{"compound": "Cu₂O(100) slab with 5.6 bridge-bonded OH per nm² (native Cu oxide model)", "system": "tetrakis(dimethylamido)hafnium adsorbed on a full inhibitor layer of bis(dimethylamino)dimethylsilane (bound by SiMe2(NMe2)2 + H* → SiC4H12N* + C2H7N; 1.4 per nm²), less one molecule per cell,, 1.43 nm² supercell, gas pressure 10 Pa", "method": "transition-state theory on rev-vdW-DF2//r²SCAN+rVV10", "remark": "not checked against measurements; with estimated vibrations", "log10 of the equilibrium fractional coverage by the intact molecule, ignoring reactions (250 °C)": -7.6}
{"compound": "4H-SiC", "space_group": "P63mc", "system": "B on C's site next to interstitial O, 4H polytype, charge -1, Cs symmetry, local vibrational mode: the 2nd highest of 2", "method": "PBEsol at r²SCAN's lattice", "remark": "may lie within the host's longitudinal optical band", "harmonic wavenumber [cm-1]": 957}
{"compound": "CoSi₂", "space_group": "Fm3̄m", "system": "B atom occupying a Si lattice site (BSi)", "method": "PBEsol + defect scattering theory", "remark": "not checked against measurements", "residual resistivity in the dilute limit [μΩ cm per at.%]": 20.0}
{"compound": "amorphous In-Ga-Zn oxide (In:Ga:Zn = 4:2:3)", "system": "O atom (bonded to 1 In, 1 Ga and 2 Zn; 3.48 Å from the defect) at interstitial H (charge -1; as a hydroxyl; nearest metals Zn at 2.5 Å, In at 2.7 Å, In at 2.7 Å, In at 2.9 Å and Ga at 3.1 Å)", "method": "r²SCAN", "remark": "such values missed their lab check; a learned potential made the glass; it may ionize in a larger cell; metals trap two of the electrons, and in HSE06 such forms are almost never as stable as charge +1", "quadrupole coupling C_Q of ¹⁷O [MHz]": 2.34, "field-gradient asymmetry η": 0.89}
{"compound": "bare Mo(110)", "system": "MoCl5 adsorbed on a full inhibitor layer of phenol (bound by phenol → C6H5O* + ½ H2; 2.6 per nm²), 1.54 nm² cell", "method": "optB88-vdW//r²SCAN+rVV10", "remark": "not checked against measurements; the adsorbed precursor is ionized, so this holds only at about one per cell", "molecular adsorption energy (negative if bound) [eV]": -1.43}
{"compound": "substitutional N on the O site in amorphous Ga-Zn-O (Ga:Zn = 1:5)", "system": "original O-site coordination: 1 Ga + 2 Zn at 1.81, 1.86 and 1.92 Å, respectively", "method": "DD-PBE0", "remark": "a learned potential made the glass; not checked against measurements, and a related check on crystals missed; a single hole may be bound too weakly; one site in one model", "transition level below conduction band (0/-1) [eV]": 0.97, "transition level above valence band (0/-1) [eV]": 2.63}
{"compound": "SiHF₂* -> SiF₂* + H* on δ-Ni₂Si(100) with Ni termination, in the b < a < c setting", "method": "optB88-vdW//rev-vdW-DF2", "remark": "not checked against measurements", "reaction energy (each species adsorbed separately) [eV]": 0.34}
{"compound": "indium zinc oxide (amorphous, 1 In per 2 Zn)", "system": "Zn atom (bonded to 3 O; 3.29 Å from the defect) at an O vacancy holding two H (charge +2; as one H on metal and a hydroxyl; the missing O was bonded to 2 In and 2 Zn; nearest metals Zn at 2.0 Å, In at 2.1 Å, In at 2.6 Å, Zn at 3.0 Å and Zn at 3.0 Å)", "method": "r²SCAN", "remark": "such values missed their lab check; a learned potential made the glass", "quadrupole coupling C_Q of ⁶⁷Zn [MHz]": 53.1, "field-gradient asymmetry η": 0.07}
{"compound": "HfO2/SiO2 on Si(001) (model 2)", "system": "model's only Hf atom bonded to five O in the amorphous HfO2 in a stack", "method": "PBEsol on HSE06 geometries", "remark": "atoms' shifts narrowly missed their lab check; one small model of the interface; the frozen core made Hf's shifts 21% too large in test molecules", "initial-state Hf 4f binding-energy shift (relative to the mean line inside the amorphous HfO2) [eV]": 0.53}
{"compound": "amorphous In-Ga oxide (In:Ga = 3:1)", "system": "O atom (bonded to 2 In and 1 Ga at 1.83 to 2.17 Å), defect-free, quenched sample 1", "method": "HSE06 on r²SCAN geometries", "remark": "such values missed their lab check; a learned potential made the glass", "quadrupole coupling C_Q of ¹⁷O [MHz]": 5.23}
{"compound": "solid Zr(C16H34N2O2)2 (C16H34N2O2 has SMILES CN(CCN(C)CC([O-])C(C)(C)C)CC([O-])C(C)(C)C)", "system": "molecular crystal, sp. gr. P1̄, Z_prim = 2, one ordered configuration of the disordered crystal", "method": "PBE0-D4//rev-vdW-DF2", "remark": "the same calculation in rev-vdW-DF2 missed its lab check on differences between like compounds", "static sublimation energy (no vibrations) [kJ/mol]": 128.0, "sublimation enthalpy at 298 K (estimated as the static energy minus 2RT) [kJ/mol]": 123.1, "D4 dispersion part of the static sublimation energy [kJ/mol]": 154.9}
{"compound": "one Ne atom on free-standing monolayer h-BN with a four-atom hole (one N and its three neighbours) whose 6 rim atoms are replaced by O", "system": "at the transition state for permeation", "method": "r²SCAN+rVV10", "distance from the sheet's mid-plane [Å]": 0.00, "lateral distance from the defect's centre [Å]": 0.00, "Bader charge of Ne [e]": -0.02, "shortest distance from the guest Ne to the sheet's O [Å]": 2.57, "widening of the opening (mean in-plane move of the nearest atoms away from the guest) [Å]": 0.01, "largest displacement of an atom of the sheet [Å]": 0.01}
{"compound": "a rearranged form of amorphous Si3N4 with F and NH, after replacing 2.6 N per nm² by 3 F each", "system": "1.16 nm² cell", "method": "RPBE//r²SCAN+rVV10", "remark": "a rebuilt layer, which a real surface needn't reach; one patch of a glass that a learned potential made", "shift of the vacuum level from the unmodified surface (against the potential deep in the slab) [eV]": 0.41}
{"compound": "amorphous SiO2 with 4.1 OH per nm²", "system": "reaction O-[C3H9Si]* + ZrCl4 → O-ZrCl3* + [C3H9Si]Cl at a full inhibitor layer of (dimethylamino)trimethylsilane (bound by SiMe3(NMe2) + H* → SiC3H9* + C2H7N; 2.8 per nm²), less one molecule per cell,, 1.45 nm² cell, gas at 10 Pa", "method": "transition-state theory on ωB97M-V//r²SCAN+rVV10", "remark": "not checked against measurements; one patch of a glass that a learned potential made; the slab has a lower form; with estimated vibrations", "log10 of the rate constant of the reaction from the adsorbed state in s⁻¹ (250 °C)": -1.8}
{"compound": "SiCl₂F₂ on the Co/Si-terminated (100) surface of CoSi", "method": "detailed balance with unit sticking on r²SCAN+rVV10//rev-vdW-DF2", "remark": "the same calculation in rev-vdW-DF2 missed its lab check on binding energies; an adsorbed state has a lower form, perhaps behind a barrier; the slab's lower magnetic state isn't used", "log10 of the desorption rate constant in s⁻¹ (200 °C)": 10.3, "log10 of the desorption rate constant in s⁻¹ (300 °C)": 11.3, "log10 of the desorption rate constant in s⁻¹ (400 °C)": 11.9}
{"compound": "Si", "space_group": "Fd3̄m", "system": "substitutional Rh on the Si site at the 90° Shockley partial dislocation, Burgers vector 1/6⟨112⟩, line along ⟨110⟩, glide plane (111), core structure: glide set, with the double-period reconstruction, one defect per 15.4 Å of line", "method": "r²SCAN", "distance from Rh to its nearest atom (in the bulk, charge +1) [Å]": 2.33, "Löwdin charge of Rh (in the bulk, charge +1) [e]": 0.17}